DD-RSH-CAM predicts that the Fe interstitial in cubic boron monoarsenide (space group #216) (remark: a lower state may be missing; less sure for a partly filled d or f shell; a charge may not be stable; this method missed its lab check) has a transition level ε(2+/+) measured from the VBM of 0.00 eV and a transition level ε(2+/+) measured down from the CBM of 1.79 eV.
r²SCAN gives As substituting for Hf in monoclinic hafnium(IV) oxide (space group #14) (most stable configuration of each charge state) (remark: not checked against measurements) a transition level ε(+/−) measured from the VBM of 1.57 eV, a pressure coefficient of ε(+1/-1) − E_V of 35 meV/GPa and a linear pressure coefficient of E_CBM − ε(+1/-1) of -30 meV/GPa.
DD-RSH-CAM predicts that the Cr interstitial in β-gallium sesquioxide (space group #12) (remark: a lower state may be missing; less sure for a partly filled d or f shell; an unsure finite-size correction; the carriers may be the host's own; a charge may not be stable; the host's gap may be too wide; this method missed its lab check) has a transition level ε(5+/4+) measured from the VBM of 0.33 eV and a transition level ε(5+/4+) measured down from the CBM of 5.41 eV.
r²SCAN+rVV10 with HSE06 band edges + a polaron self-interaction correction predicts that Sn substituting for As in In3AlAs4 (space group #215) (atomically ordered alloy) (remark: spin-orbit coupling matters here, and is left out; may be too deep; a charge may not be stable; this method missed its lab check) has a transition level ε(0/−) measured from the VBM of 0.53 eV and a transition level ε(0/−) measured down from the CBM of 0.50 eV.
HSE06 predicts that Hf substituting for W in 2H-tungsten(IV) selenide (space group #194) (remark: spin-orbit coupling matters here, and is left out; less sure for a partly filled d or f shell) has a transition level ε(−/2−) measured from the VBM of 0.76 eV and a transition level ε(−/2−) measured down from the CBM of 0.75 eV.
r²SCAN+rVV10 gives Se on W's site in free-standing monolayer WSSe (Janus 2H) (remark: an unsure charge correction; such values missed their lab check) a transition level ε(−/2−) measured from the VBM of 2.38 eV, a transition level ε(−/2−) measured down from the CBM of -0.53 eV and an ε(-1/-2) vs. vacuum of -3.28 eV.
G0W0@r²SCAN + r²SCAN relaxation energies gives C on O's site in YAG (Y3Al5O12) (space group Ia-3d) (remark: an unsure finite-size correction; a charge may not be stable; the host's gap may be too narrow; not converged with the cell's size; not checked against measurements) a transition level ε(4+/3+) measured from the VBM of 3.13 eV and a transition level ε(3+/2+) measured from the VBM of 2.99 eV.
r²SCAN with HSE06 band edges + a polaron self-interaction correction gives Mg on Zr's site in ZrSiO4 (space group I41/amd) (remark: a charge may not be stable; the host's gap may be too narrow; the carriers probably lie mostly on the host's atoms) a transition level ε(−/2−) measured from the VBM of 1.47 eV and a transition level ε(−/2−) measured down from the CBM of 4.98 eV.